With r2SCAN+rVV10//rev-vdW-DF2, we obtain for cyclo[C(CCH2)CHCH(O)CHCH]_ad + O_ad → cyclo[C(CCH)CHCH(O)CHCH]_ad + OH_ad on the (10-11) surface of Ru (remark: the same calculation in rev-vdW-DF2 missed its lab check) an E_act vs. separately adsorbed reactants of 1.41 eV.